Simulation summary

Compound  Space group  Functional  Electronic permittivity by r2SCAN  lab value
AgCuAl2Te4  I-4  DFT (r2SCAN)  8.16  -
ordered Mg0.5Cd0.5Te  P-4m2, no. 115  DFT (r2SCAN)  6.05  -
scheelite-type SrMoO4  I41/a, no. 88  DFT (r2SCAN)  3.46  -
K2As2P  Fmmm, no. 69  DFT (r2SCAN)  5.41  -
ZnTe  -  DFT (r2SCAN)  7.84  electronic permittivity 7.28 (sphalerite)
Cu2ZnSiTeS3  Cm, no. 8  DFT (r2SCAN)  7.70  -
BeAl2O4  Pnma  DFT (r2SCAN)  2.99  -
AgHg2AlTe4  I-4, no. 82  DFT (r2SCAN)  10.77  -
perovskite CdSnO3  -  DFT (r2SCAN)  4.59  -
AgGaTeSe  I212121, no. 24  DFT (r2SCAN)  8.82  -
SrGa2Sb2O7  R32, no. 155  DFT (r2SCAN)  3.43  -
BiScO3  C2/c  DFT (r2SCAN)  5.27  -
K2CdO2  Pbcn  DFT (r2SCAN)  3.34  -
defect chalcopyrite HgGa2S4  -  DFT (r2SCAN)  6.06  -
YAG (Y3Al5O12)  -  DFT (r2SCAN)  3.40  electronic permittivity 3.5 (garnet)
MgCdSn2P4  I-4  DFT (r2SCAN)  9.21  -
Ti2Sn3O10  Cmm2  DFT (r2SCAN)  5.03  -
CdSe2O5  C2/c, no. 15  DFT (r2SCAN)  3.55  -
pyrite-type ZnSe2  -  DFT (r2SCAN)  10.20  -
alpha-MoTe2  -  DFT (r2SCAN)  15.95  electronic permittivity 20.3 (2H, in the basal plane, infrared reflectivity)
RbLuZnSe3  Cmcm, no. 63  DFT (r2SCAN)  5.09  -
Tl4As2O7  C2/c, no. 15  DFT (r2SCAN)  4.65  -
ZnBe2Te3  Imm2  DFT (r2SCAN)  7.22  -
zircon-type ScVO4  I41/amd  DFT (r2SCAN)  4.68  -
LaMgGaO4  Pnma, no. 62  DFT (r2SCAN)  3.51  -
AgAl3As2Te2  Fmm2, no. 42  DFT (r2SCAN)  8.65  -
Tl3VS4  I-43m  DFT (r2SCAN)  7.09  -
SrSc2O4  Cmcm, no. 63  DFT (r2SCAN)  4.20  -
PbCu2SiS4  P3221, no. 154  DFT (r2SCAN)  8.24  -
Ti2ON2  P1, no. 1  DFT (r2SCAN)  9.98  -
ordered Mg0.75Cd0.25S  Pmn21, no. 31  DFT (r2SCAN)  4.11  -
NaScTe2  R-3m, no. 166  DFT (r2SCAN)  7.89  -